Crystal & Symmetry & Theory & Total magnetic moment per atom [μ_B/atom] \\
\hline
monoclinic BiNaTe₂O₈ & #5 & DFT (PBEsol) & 0.00 \\
P-phase copper(I) tetrathiomolybdate & - & r²SCAN+rVV10 & 0.00 \\
NaVO3 & R3m & r2SCAN meta-GGA & 0.00 \\
trigonal CdCuYP₂ & #156 & r2SCAN meta-GGA & 0.00 \\
rhombohedral Cd₄CaAs₃ & #166 & r2SCAN meta-GGA & 0.00 \\
Ni2Po2Br & R-3m & r2SCAN meta-GGA & 0.00 \\
trigonal Mg₂LuLiSi₂ & #164 & r2SCAN meta-GGA & 0.00 \\
orthorhombic Bi₂ReZr₃Hf₃ & #38 & r2SCAN meta-GGA & 0.00 \\
cubic Zn₄TeBr₆ & #216 & r2SCAN meta-GGA & 0.00 \\
tetragonal SrKSb₂O₆ & #123 & r2SCAN meta-GGA & 0.00 \\
ilmenite cobalt titanate & - & r²SCAN+U & 0.00 \\
tetragonal SnTi₂ & #139 & r2SCAN meta-GGA & 0.00 \\
cubic CuPd₂Mn & #225 & r2SCAN meta-GGA & 1.16 \\
cubic Zn₂ZrLu & #225 & r2SCAN meta-GGA & 0.00 \\
NbPdZn2 & Fm-3m & DFT-LDA & 0.00 \\
tetragonal Nb₂BaNa₂O₇ & #139 & r2SCAN meta-GGA & 0.00 \\